Calculated properties

- LaScAlN3 (space group P3m1): PET-MAD-S 1.6 (machine-learned potential) formation enthalpy -1.47 eV/atom
- TiWCN (space group R3m): PW91 formation enthalpy -0.84 eV/atom